* amorphous InGaZnO4, Zn atom (bonded to 5 O; 3.62 Å from the defect) at an O vacancy (charge 0; the missing O was bonded to 3 In and 1 Ga; nearest metals Ga at 1.4 Å, In at 1.9 Å, In at 2.2 Å, In at 2.6 Å and Ga at 3.4 Å): DFT (r2SCAN) (remark: such values missed their lab check; a learned potential made the glass) ⁶⁷Zn C_Q 25.6 MHz, electric field gradient asymmetry parameter 0.42